Simulation summary

trigonal InHgCsCl6 [P312]
functional: PET-OMat-S (machine-learned potential)
elastic constant C44: 4.84 GPa
Poisson's ratio (Hill average): 0.362
longitudinal speed of sound in a polycrystal: 2.359 km/s
transverse speed of sound in a polycrystal: 1.098 km/s
elastic Debye temperature: 111.7 K

tetragonal Ru2TaTi3 [P4/mmm]
functional: SevenNet-l3i5 (machine-learned potential)
elastic constant C44: 37.16 GPa
Poisson's ratio (Hill average): 0.399
longitudinal speed of sound in a polycrystal: 5.288 km/s
transverse speed of sound in a polycrystal: 2.172 km/s
elastic Debye temperature: 292.5 K

tetragonal Co8TaTi3 [P-4m2]
functional: EAM (force field)
elastic constant C44: 80.77 GPa
Poisson's ratio (Hill average): 0.321

hexagonal Ni13Ti3 [P-6m2]
functional: r2SCAN
remark: doubtful
elastic constant C44: 72.73 GPa
Poisson's ratio (Hill average): 0.310

rhombohedral MoNb4Ta2C7 [R-3m]
functional: MACE-MPA-0 (machine-learned potential)
elastic constant C44: 218.0 GPa
Poisson's ratio (Hill average): 0.279

Y2Pd2Ga [P4/mbm]
functional: PET-OMAD-S (machine-learned potential)
elastic constant C44: 43.81 GPa
Poisson's ratio (Hill average): 0.332
longitudinal speed of sound in a polycrystal: 4.255 km/s
transverse speed of sound in a polycrystal: 2.135 km/s
elastic Debye temperature: 261.4 K

rhombohedral ordered Mg0.25Hg0.5Zn0.25S [R3m]
functional: SevenNet-l3i5 (machine-learned potential)
elastic constant C44: 14.50 GPa
Poisson's ratio (Hill average): 0.357
longitudinal speed of sound in a polycrystal: 3.725 km/s
transverse speed of sound in a polycrystal: 1.756 km/s
elastic Debye temperature: 203.2 K

Ca2Zn3Al [P63/mmc]
functional: PET-MAD-S 1.6 (machine-learned potential)
elastic constant C44: 37.80 GPa
Poisson's ratio (Hill average): 0.205
longitudinal speed of sound in a polycrystal: 4.910 km/s
transverse speed of sound in a polycrystal: 2.990 km/s
elastic Debye temperature: 362.8 K

tetragonal ZnAgAsO4 [I-4]
functional: MACE-MPA-0+D3(BJ) (machine-learned potential)
elastic constant C44: 21.77 GPa
Poisson's ratio (Hill average): 0.333
longitudinal speed of sound in a polycrystal: 3.788 km/s
transverse speed of sound in a polycrystal: 1.894 km/s
elastic Debye temperature: 256.4 K

tetragonal Cu5Ag [P4/mmm]
functional: SevenNet-0 (machine-learned potential)
elastic constant C44: 51.76 GPa
Poisson's ratio (Hill average): 0.377
longitudinal speed of sound in a polycrystal: 4.363 km/s
transverse speed of sound in a polycrystal: 1.938 km/s
elastic Debye temperature: 277.8 K

tetragonal Al2CoTa [P4/mmm]
functional: PET-OMat-S (machine-learned potential)
elastic constant C44: 122.6 GPa
Poisson's ratio (Hill average): 0.269
longitudinal speed of sound in a polycrystal: 5.703 km/s
transverse speed of sound in a polycrystal: 3.205 km/s
elastic Debye temperature: 439.1 K

rhombohedral Ga8ZnNi6 [R-3]
functional: MACE-MPA-0 (machine-learned potential)
elastic constant C44: 56.60 GPa
Poisson's ratio (Hill average): 0.280
longitudinal speed of sound in a polycrystal: 5.180 km/s
transverse speed of sound in a polycrystal: 2.862 km/s
elastic Debye temperature: 392.0 K